First-principles data

crystal & case & method & average effective coordination number of N & mean bond length around N [Å] & average effective coordination number of C & mean bond length around C [Å] \\
\hline
hafnium- and carbon-doped cubic rocksalt Al$_{0.67}$Sc$_{0.33}$N (8.33% of cation sites and 8.33% of anion sites, respectively) & stress-free, one quasi-random Al28Sc16Hf4C4N44 cell & r2SCAN+rVV10 & 5.7 & 2.122 & 5.8 & 2.142 \\